Within PBEsol ΔSCF on r2SCAN geometries, Cl on Se's site next to a vacancy of Se in 2H-WSe2 in P63/mmc (2H polytype, at the measured lattice, charge -1, atom: Se with 3 W at 2.53 to 2.60 Å and 1 Cl at 3.20 Å, 3.2 Å from the defect) (remark: such values missed their lab check, which had only other elements) is found to have a core-level Se 3d binding-energy shift (relative to the perfect crystal) of -0.49 eV. Within PBEsol ΔSCF on r2SCAN geometries, a substitutional Se dopant complexed with a substitutional S dopant (SeSi–SSi) in Si (charge +2, atom: Se with 3 Si at 2.40 to 2.41 Å, part of the defect) (remark: such values missed their lab check, which had only other elements; one k-point can split like atoms by about 0.3 eV; less sure, as charge may have moved towards the hole) is found to have a core-level Se 3d binding-energy shift (relative to Se on Si's site at charge 0) of 0.48 eV.